First-principles data

crystal  space group  case  method  remark  density of states within about 0.2 eV of the Fermi level [states/eV per atom]
hexagonal diamond Sn  P63/mmc  -  PBEsol  -  0.051
CdI2-type rhodium ditelluride  -  (10-10)-oriented surface, 10.2 Å film  r2SCAN  doubtful  0.434